DFT results

PW6B95-D3(BJ)//ωB97X-D3(BJ) gives the product complex of the gas-phase protolysis Ir(acac)(CO)2 + HI → IrI(CO)2 + Hacac (singlet; Hacac: acetylacetone (enol), acac: acetylacetonate) (remark: not checked against measurements) a H(298 K) − ΣH(free reactants, 298 K) of -65.0 kJ/mol.
r2SCAN-D4//ωB97X-D3(BJ) predicts that the reactant complex of the gas-phase abstraction Ir(EtCp)(chd) + CH3 → Ir(cyclo[C(CHCH3)CHCHCHCH])(chd) + CH4 (doublet; chd: 1,3-cyclohexadiene) (remark: not checked against measurements) has a H(298 K) − ΣH(free reactants, 298 K) of -4.0 kJ/mol.
PW6B95-D3(BJ)//ωB97X-D3(BJ) predicts that a reaction intermediate of NbCl5 + AlI3 → NbCl4I + AlClI2 (ligand exchange, gas phase) (singlet, with both the old and the new bonds) (remark: not checked against measurements) has a H(298 K) − ΣH(free reactants, 298 K) of -94.5 kJ/mol.
ωB97M-V//ωB97X-D3(BJ) gives a reaction intermediate of MoO2F2 + BH3 → MoH(O)2F + BH2F (ligand exchange, gas phase) (singlet, with both the old and the new bonds) (remark: not checked against measurements) a H(298 K) − ΣH(free reactants, 298 K) of -57.3 kJ/mol.
PBE0-D3(BJ)//ωB97X-D3(BJ) gives the reactant complex of the gas-phase protolysis Ni(acac)2 + HCl → Ni(acac)Cl + Hacac (triplet; Hacac: acetylacetone (enol), acac: acetylacetonate) (remark: not checked against measurements; a ground state's spin is unsure) a H(298 K) − ΣH(free reactants, 298 K) of -36.5 kJ/mol.
PW6B95-D3(BJ)//ωB97X-D3(BJ) predicts that the product complex of the gas-phase silylation RhCl3 + SiH4 → Rh(SiH3)Cl2 + HCl (singlet) (remark: not checked against measurements; a ground state's spin is unsure) has a H(298 K) − ΣH(free reactants, 298 K) of -141.8 kJ/mol.
PBE0-D3(BJ)//ωB97X-D3(BJ) gives an intermediate of the gas-phase ligand exchange SiBr4 + AlH(CH3)2 → SiHBr3 + Al(CH3)2Br (singlet, with both the old and the new bonds) (remark: not checked against measurements) a H(298 K) − ΣH(free reactants, 298 K) of -25.7 kJ/mol.
PBE0-D3(BJ)//ωB97X-D3(BJ) gives the prereaction complex for gas-phase formation of Sn(NH2NH)Cl and HCl from SnCl2 and N2H4 by protonolysis (singlet) (remark: not checked against measurements) a H(298 K) − ΣH(free reactants, 298 K) of -102.8 kJ/mol.
PBE0-D3(BJ)//ωB97X-D3(BJ) gives the reactant complex of the gas-phase addition VOCl3 + NH3 → V(NH2)(OH)Cl3 (singlet) (remark: not checked against measurements) a H(298 K) − ΣH(free reactants, 298 K) of -58.6 kJ/mol.
r2SCAN-D4//ωB97X-D3(BJ) gives the precursor complex for the gas-phase reaction between HfI4 and SiH3OSiOSiH3 giving Hf(SiI(OSiH3)2)I3 (singlet; second reactant: a molecular model of a twofold Si, which is a silylene; surface modeled: silica) (remark: not checked against measurements) a H(298 K) − ΣH(free reactants, 298 K) of -74.1 kJ/mol.
PBE0-D3(BJ)//ωB97X-D3(BJ) predicts that the reactant complex of the gas-phase abstraction Ir(EtCp)(cod) + H → Ir(cyclo[CH2CH2CHCHCH2CHCHCH])(EtCp) + H2 (doublet; cod: 1,5-cyclooctadiene) (remark: not checked against measurements) has a H(298 K) − ΣH(free reactants, 298 K) of -0.8 kJ/mol.
PW6B95-D3(BJ)//ωB97X-D3(BJ) predicts that the product complex of the gas-phase silylation Ru(C2H5)Cp(CO)2 + SiH4 → Ru(C2H5)(SiH3)(CO)2 + CpH (singlet) (remark: not checked against measurements) has a H(298 K) − ΣH(free reactants, 298 K) of 53.5 kJ/mol.
ωB97M-V//ωB97X-D3(BJ) gives the reactant complex of the gas-phase insertion MoH2Cp2 + SiF2 → MoH(SiHF2)Cp2 (singlet) (remark: not checked against measurements) a H(298 K) − ΣH(free reactants, 298 K) of -45.9 kJ/mol.
r2SCAN-D4//ωB97X-D3(BJ) predicts that the product complex of the gas-phase reaction MoF6 + SiH(NH2)3 → MoHF5 + SiF(NH2)3 (singlet; second reactant: a molecular model of a hydride on nitride; surface modeled: silicon nitride) (remark: not checked against measurements) has a H(298 K) − ΣH(free reactants, 298 K) of -123.6 kJ/mol.
r2SCAN-D4//ωB97X-D3(BJ) predicts that the prereaction complex for gas-phase formation of BCl2OCH3 and HCl from BCl3 and CH3OH by protonolysis (singlet) (remark: not checked against measurements) has a H(298 K) − ΣH(free reactants, 298 K) of -47.7 kJ/mol.
r2SCAN-D4//ωB97X-D3(BJ) predicts that the reactant complex of the gas-phase reaction HfCp2Cl2 + B(OH)(OSiH3)2 → Hf(OB(OSiH3)2)Cp2Cl + HCl (singlet; second reactant: a molecular model of boron's hydroxyl; surface modeled: silica) (remark: not checked against measurements) has a H(298 K) − ΣH(free reactants, 298 K) of -28.9 kJ/mol.